Computed values

According to rev-vdW-DF2//r²SCAN+rVV10, the ligand transfer F* + SiCl4 → Cl* + SiFCl3, which hands Cl to a top Al atom (originally bonded to 4 F and 2 O) on amorphous AlOF (1.39 nm² cell) (remark: not checked against measurements; one site of one small amorphous model; the starting site has a lower form) has a binding energy of the reactant on the surface before reaction (negative if bound) of -0.41 eV, a ΔEr from isolated reactants to desorbed products of -0.16 eV, an energy change from the separated reactants to the products as adsorbed, desorption not included of -0.72 eV and an energy to desorb the gaseous product of 0.57 eV.
According to ωB97M-V//r²SCAN+rVV10 with a CCSD(T) cluster correction, the reaction O-SiMe2(NMe2)* + H2 → O-SiHMe2* + HNMe2 (co-reactant's ligand exchange; following O-H* + SiMe2(NMe2)2 → O-SiMe2(NMe2)* + HNMe2; the grafted Si is bonded to one O of the surface) on α-cristobalite SiO2(101) with single silanols (one OH per surface Si) at 4.9 per nm² (1.63 nm² cell) (remark: not checked against measurements) has a pre-reaction adsorption energy, negative when bound of -0.08 eV, a reaction energy after desorption of the gaseous product, relative to the separated reactants of 0.93 eV, an E_rxn with the gaseous product still adsorbed, relative to the separated reactants of 0.68 eV and a desorption energy of the volatile product of 0.26 eV.
According to r²SCAN+rVV10, the reaction N2H4 → NH2* + NH2* (dissociative adsorption) on pristine W(110) surface (1.13 nm² cell) (remark: not checked against measurements) has a pre-reaction adsorption energy, negative when bound of -2.04 eV, a product energy referenced to the separated reactants of -4.34 eV and an energy change from the separated reactants to the product, at the best site located of -4.93 eV.
At the r²SCAN+rVV10 level, the reaction SiCl2(g) + H* → SiHCl2* (insertion in a surface bond) at a surface Si atom on Si(001)-(2×1):H at an in-plane strain of −3.0% (2.22 nm² cell) (remark: not checked against measurements) shows a pre-reaction adsorption energy, negative when bound of -0.54 eV and a product energy referenced to the separated reactants of -1.99 eV.
At the RPBE//r²SCAN+rVV10 level, the reaction H(g) + H* → H2(g) (abstraction by a radical) at a surface P atom on In0.5Ga0.5P(001) 2×2 surface under H coverage (one H on each dimer, 1.28 nm² cell) (remark: not checked against measurements; an electron probably moves on adsorption; one random arrangement of the alloy; the surface has already gained unpaired spins) shows a pre-reaction adsorption energy, negative when bound of -0.74 eV.
At the RPBE//r²SCAN+rVV10 level, the etch step *AsH + HF(g) → F (on 1 Ga) + *AsH-H (HF splitting its H-F bond) on GaAs(110), with one OH on each top Ga and one H on each top As (1.35 nm² cell) (remark: not checked against measurements; the surface is metastable, as it has a lower form) shows a binding energy of the reactant on the surface before reaction (negative if bound) of -0.51 eV and an energy of reaction, separated reactants to product of 0.68 eV.
According to HSE06-D3(BJ)//r²SCAN+rVV10, the reaction O-H* + Ti(OiPr)4 → O-Ti(OiPr)3* + iPrOH (first ligand exchange) on amorphous HfO2 with 6.7 OH per nm² (1.19 nm² cell) (remark: not checked against measurements; one patch of a glass that a learned potential made) has a pre-reaction adsorption energy, negative when bound of -2.72 eV, a reaction energy after desorption of the gaseous product, relative to the separated reactants of -1.27 eV, a reaction energy for the lowest-energy site found, between separated reactants and separated products of -1.84 eV, an E_rxn with the gaseous product still adsorbed, relative to the separated reactants of -2.47 eV and a desorption energy of the volatile product of 1.20 eV.
At the RPBE//r²SCAN+rVV10 level, the reaction Hf-N-H* + AlMe3 → Hf-N-AlMe2* + CH4 (next cycle's ligand exchange; following N-H* + HfCl4 → N-HfCl3* + HCl and then N-HfCl3* + NH3 → N-HfCl2(NH2)* + HCl and then N-HfCl2(NH2)* + NH3 → N-HfCl(NH2)2* + HCl and then N-HfCl(NH2)2* + NH3 → N-Hf(NH2)3* + HCl; the grafted Hf is bonded to one N and two NH2 of the surface) on β-Si3N4(0001) bearing 6.0 NH2 groups and 6.0 NH groups per nm² (1.50 nm² cell) (remark: not checked against measurements) shows a pre-reaction adsorption energy, negative when bound of -0.82 eV, a reaction energy after desorption of the gaseous product, relative to the separated reactants of -1.81 eV, a reaction energy for the lowest-energy site found, between separated reactants and separated products of -1.84 eV, an E_rxn with the gaseous product still adsorbed, relative to the separated reactants of -1.74 eV and a desorption energy of the volatile product of -0.07 eV.